Computed values

We ran r2SCAN + T-matrix and Boltzmann transport on Fe incorporated on the C sublattice in 4H-silicon carbide (4H polytype, quasi-cubic (k) C site, charge +2, 2 unpaired electrons, Fe relaxed off the site, no free-carrier scattering, 1e20 defects/cm³) (remark: this method missed its lab check on dopants that give free carriers; leaves out scattering by the defect's spin or reorientation) and found that its mean inverse phonon lifetime at 2 THz from the defect mass difference alone is 0.19 ns⁻¹, its mean inverse phonon lifetime at 3 THz from the defect mass difference alone is 1.1 ns⁻¹, its mean inverse phonon lifetime at 4 THz from the defect mass difference alone is 4.7 ns⁻¹, its mean inverse phonon lifetime at 6 THz from the defect mass difference alone is 61 ns⁻¹, its mean inverse phonon lifetime at 8 THz from the defect mass difference alone is 120 ns⁻¹ and its mean inverse phonon lifetime at 12 THz from the defect mass difference alone is 50 ns⁻¹.